HSE12s predicts that In2Ga2P3Bi (R3m) has a calculated energy band gap of 0.00 eV.
rVV10 gives InGeSbSe$_{4}$ (R3m, #160) (+6.75% shear strain between [11-20] and [0001]) a lowest zone-centre optic mode frequency (negative when imaginary) of 29.17 cm-1.
r²SCAN gives In$_{4}$Al$_{2}$AsBi$_{5}$ (P3m1, #156) a heat of formation of -0.07 eV atom⁻¹.
r²SCAN+D3(BJ) gives Te2O2SeS (Pm) (remark: doubtful: the cell and its end members may not have kept one structure) a formation energy referenced to the P21/m phases of TeOSe and TeOS of 2.499 meV per atom.